Computed values

a lone Sn adatom on stepped Ti(0001) at the B step (triangular microfacet) was studied in transition-state theory on PBEsol (remark: the same calculation in r2SCAN+rVV10 missed its lab check on barriers; the adatom is metastable, as it's lower once it enters or rearranges the surface), where its step-edge diffusion hop rate per path along the lower side of the step at 25 °C equals 4.5e+10 s⁻¹.